{"formula": "gas-phase reaction InH2Me → InH + CH4", "xc": "ωB97M(2)//PBE0-D3(BJ)", "remark": "not checked against measurements", "ΔH_rxn at 298 K [kJ mol⁻¹]": -23.5}
{"formula": "isolated neutral Ti–Au atom pair", "case": "lowest electronic state found, classical scattering by the repulsive part of the potential, by centre-of-mass energy", "xc": "scalar-relativistic CCSD(T)", "remark": "not checked against measurements", "transport cross section at 100 eV [Å²]": 4.36}
{"formula": "low-density non-crystalline InGaZnO4 (mass density 4.75 g/cm³)", "case": "O atom (bonded to 2 Ga and 1 Zn; 2.91 Å from the defect) at an O vacancy holding one H (charge -1; as H on metal; the missing O was bonded to 2 In and 1 Ga; nearest metals Ga at 1.7 Å, In at 1.9 Å, Ga at 3.3 Å, Zn at 3.6 Å and In at 3.7 Å)", "xc": "DFT (r2SCAN)", "remark": "such values missed their lab check; a learned potential made the glass; it may ionize in a larger cell; metals trap two of the electrons, and in HSE06 such forms are almost never as stable as charge +1; the sign means little, as η is near 1", "¹⁷O NMR quadrupolar coupling parameter C_Q [MHz]": -4.73, "asymmetry parameter η of the electric field gradient tensor": 0.95}
{"formula": "amorphous Ga-Zn-O with Ga:Zn = 5:1", "case": "O atom (neighbours Ga at 1.86 Å (which has 4 O), Ga at 1.88 Å (4 O), Zn at 1.97 Å (4 O); H at 2.27 Å; 2.27 Å from the defect) at interstitial H (charge 0; as H on metal; nearest metals Zn at 1.8 Å, Zn at 2.3 Å, Ga at 2.5 Å, Ga at 2.9 Å and Ga at 3.1 Å)", "xc": "HSE06 on r2SCAN geometries", "remark": "a learned potential made the glass; this form is never the stable one in HSE06", "s contribution to the local spin moment in the PAW sphere [electrons]": 0.006, "spin-up minus spin-down p occupancy of the atom's PAW sphere [electrons]": 0.091}
{"formula": "the gas-phase dissociation 2-C4F8⁻ → CF3CFCF + CF3⁻", "case": "parent molecule: (E)-octafluoro-2-butene", "xc": "ωB97M-V//ωB97X-D3(BJ)", "remark": "not checked against measurements; the ion is twisted about the double bond", "ΔE_diss(0 K) [eV]": 3.54}
{"formula": "the gas-phase dissociation Ti(iPr)Cl3⁺ → TiCl3 + iPr⁺", "xc": "ωB97M-V//ωB97X-D3(BJ)", "remark": "not checked against measurements", "ΔE_diss(0 K) [eV]": 0.25}
{"formula": "WOCl4* + Si* -> WOCl3* + SiCl* step on the Si-terminated tetragonal WSi2(112) slab", "xc": "harmonic transition-state theory on optB88-vdW//rev-vdW-DF2", "remark": "the same calculation in rev-vdW-DF2 missed its lab check on barriers; the saddle has no imaginary mode on a rigid slab; the barrier may be far too high, as the path may not begin at the reactant's lowest pose", "log₁₀(k1/s⁻¹), forward step, per site with θ = 1 for each adsorbed reactant, T = 200 °C": 6.1, "log₁₀(k1/s⁻¹), forward step, per site with θ = 1 for each adsorbed reactant, T = 300 °C": 7.1, "log₁₀(k1/s⁻¹), forward step, per site with θ = 1 for each adsorbed reactant, T = 400 °C": 7.9}
{"formula": "pristine Mo(110)", "case": "tetrakis(dimethylamido)hafnium adsorbed on a full inhibitor layer of butanethiol (bound by BuSH → C4H9S* + ½ H2; 5.9 per nm²), less one molecule per cell,, 1.54 nm² cell", "xc": "r2SCAN+rVV10", "remark": "not checked against measurements", "E_ads of the molecule (negative = bound) [eV]": -0.57}
{"formula": "amorphous WO3, OH coverage 4.1 nm⁻² (native WOx model)", "case": "reaction aniline → NHPh* + H* (by N-H scission), 1.46 nm² cell", "xc": "r2SCAN+rVV10", "remark": "this method missed its lab check on barriers; one patch of a glass that a learned potential made", "activation barrier from the adsorbed state [eV]": 1.67, "ETS relative to the separated reactants [eV]": 0.57}
{"formula": "low-cristobalite SiO2(101) with 4.9 single silanol groups per square nanometre", "case": "reaction O-Ta(NMe2)4* + H2O → O-Ta(NMe2)3(OH)* + HNMe2 (co-reactant's ligand exchange; following O-H* + Ta(NMe2)5 → O-Ta(NMe2)4* + HNMe2; the grafted Ta is bonded to one O of the surface), 1.63 nm² cell", "xc": "r2SCAN+rVV10", "Bader net atomic charge on the reacting Ta atom, transition state [e]": 2.79, "Bader net atomic charge on the reacting N atom, transition state [e]": -1.23, "Bader net atomic charge on the reacting O atom, transition state [e]": -1.27, "Bader net atomic charge on the reacting H atom, transition state [e]": 0.58}
{"formula": "outward F diffusion at Mo3Si(110) (Si-terminated)", "case": "1.5 F atoms/nm², from its most stable site 2.15 to 4.3 Å deep to that up to 2.15 Å deep", "xc": "rev-vdW-DF2 + harmonic transition-state theory", "remark": "not checked against measurements", "lg(k/s⁻¹) at 200 °C": 7.8, "lg(k/s⁻¹) at 300 °C": 8.7, "lg(k/s⁻¹) at 400 °C": 9.4}
{"formula": "amorphous 4:2:3 indium-gallium-zinc oxide", "case": "O atom (neighbours Zn at 1.89 Å (which has 4 O), In at 2.04 Å (5 O), In at 2.05 Å (5 O)), defect-free, quenched sample 3, 1 eV broadening, energy scale calibrated to ZnO's measured peak", "xc": "r2SCAN with half a core hole", "remark": "such values missed their lab check; a learned potential made the glass", "photon energy at which the O K-edge absorption cross section first reaches 0.25 Mb [eV]": 531.38, "centroid energy of the O K-edge absorption spectrum between 528 and 548 eV [eV]": 538.60, "energy of the 1st of 6 peaks in the oxygen K-edge X-ray absorption spectrum [eV]": 533.2, "O K-edge XAS peak position (peak 2 of 6) [eV]": 535.4, "O K-edge XANES peak position (peak 3 of 6) [eV]": 538.3, "X-ray absorption peak energy Ep (O K edge, 4th of 6 peaks) [eV]": 539.9}
{"formula": "surface decomposition of SiClF* to SiCl* + F* on the Si termination of Mo5Si3(110)", "xc": "RPBE//rev-vdW-DF2", "forward barrier Ea,fwd, referenced to the adsorbed reactant [eV]": 0.91}
{"formula": "H-covered Si(001)-(2×1) with rebonded SB step edges, apart from the reacting sites", "case": "reaction SiH4(g) → SiH3* + H* (dissociative adsorption) at two neighbouring rebonded atoms at a step's foot (bare Ge and bare Ge), 4.73 nm² cell", "xc": "r2SCAN+rVV10", "remark": "this method missed its lab check on barriers", "activation energy from the adsorbed state [eV]": 0.11, "ETS relative to separated reactants [eV]": -0.16, "reverse reaction barrier [eV]": 1.81}
{"formula": "YNi4B", "sg": "P6/mmm", "case": "r2SCAN structure", "xc": "hybrid DFT (HSE06)", "ρ₀λ product along a (constant mean free path approximation) [×10⁻¹⁶ Ω m²]": 28.7, "ρλ along the c axis at constant λ [×10⁻¹⁶ Ω m²]": 9.66, "ρλ product (constant mean free path, from the direction-averaged conductivity) [×10⁻¹⁶ Ω m²]": 17.3}
{"formula": "gaseous SbH2Ph", "case": "name: dihydrido(phenyl)antimony", "xc": "ωB97X-D3(BJ)", "center–ligand internuclear distance R(Sb–H) [angstrom]": 1.705, "center–ligand internuclear distance R(Sb–C) [angstrom]": 2.130, "C–Sb–H valence angle [deg]": 95, "angle H-Sb-H [deg]": 92}
{"formula": "aqueous conversion of [Ni(CH2N5)(OH)(H2O)4] (octahedral, triplet, ligand bound by 1 ring N) to [Ni(CH2N5)(OH)(H2O)3] (trigonal bipyramidal, triplet, ligand bound by 1 ring N)", "case": "balanced by liquid water; ligand, in any protonation state: 5-aminotetrazolate", "xc": "ωB97M-V/SMD//B3LYP-D4 with no outer waters", "remark": "not checked against measurements", "standard Gibbs energy change at 25 °C [kJ mol⁻¹]": 11.9}
{"formula": "α-aluminium trifluoride", "sg": "R-3c, No. 167", "case": "Y-for-Al substitution", "xc": "hybrid DFT (HSE06)", "remark": "the host's gap may be too narrow", "E(0/+) - E_VBM [eV]": 0.18, "donor ionization energy (0/+) [eV]": 10.36}
{"formula": "IrI3* -> IrI2* + I* on IrSi(011) with Si termination, in the b < a < c setting", "xc": "RPBE//rev-vdW-DF2", "remark": "this method puts whole depositions too far uphill", "reaction energy at infinite separation of the adsorbed species [eV]": -0.55}
{"formula": "bare RuAl (110) substrate", "case": "surface Ru atom (bonded to H, 6 Al and 4 Ru, and to C of the adsorbate; level with the adsorbate-free surface's top heavy atom; one of 4 alike) beside intact adsorbed Ta(NMe2)5, coverage 1.00 per nm²", "xc": "r2SCAN ΔSCF on r2SCAN+rVV10 geometries", "remark": "its lab check passed, but had no case like this; its calibration, in a metal, may not carry over; at best metastable, as a reacted form is lower", "Ru 3d5/2 BE (vs. EF, one-point calibration to experiment) [eV]": 278.63}
{"formula": "amorphous In-Zn-O with In:Zn = 1:3", "case": "O atom (bonded to 2 In and 2 Zn at 2.00 to 2.16 Å), defect-free, quenched sample 1", "xc": "r2SCAN with semicore states", "remark": "such values missed their lab check; a learned potential made the glass", "¹⁷O NMR quadrupolar coupling parameter C_Q [MHz]": -1.24}
{"formula": "monoclinic HfO2", "sg": "P21/c", "case": "F on O's site next to interstitial F, charge 0, on the O site with 3 Hf at 2.04 to 2.14 Å, atom: F with 3 Hf at 2.19 to 2.32 Å, 1 F at 2.21 Å and 5 O at 2.37 to 2.60 Å, part of the defect", "xc": "r2SCAN ΔSCF", "remark": "such values missed their lab check, which had only other elements", "F 1s core-level shift with respect to F_O in the +1 charge state [eV]": -1.08, "initial-state component of the F 1s XPS chemical shift, referenced to fluorine substituting for oxygen in the +1 charge state [eV]": -1.00, "F 1s XPS shift due to final-state effects (referenced to fluorine substituting for oxygen in the +1 charge state) [eV]": -0.08}
{"formula": "F on O's site in amorphous In-Ga oxide (In:Ga = 1:1)", "case": "at an O site originally bonded to In at 2.05 Å, In at 2.06 Å, In at 2.09 Å", "xc": "HSE06 (relaxed in HSE06)", "remark": "a learned potential made the glass; not checked against measurements; one site in one model", "V_O filling energy per ½F2 (charge 0 vacant, +1 occupied, εF at the CBM, negative if energy is released) [eV]": -3.77, "V_O filling energy per ½F2 (charge +2 vacant, +1 occupied, εF at the CBM, negative if energy is released) [eV]": -5.05}
{"formula": "the aqueous cleavage of the Si-O bond of Si(OSiH3)2F-OSiH3 (a cluster model of SiO2) by water", "case": "3 further explicit waters, in pure water, associative path", "xc": "ωB97M-V/SMD//B3LYP-D4", "remark": "this method missed its lab check; in ωB97M-V/SMD it lies below a neighboring minimum, so is no barrier from that side", "TS3 free energy referenced to the free reactants (H transfer, 25 °C) [kJ mol⁻¹]": 54.0}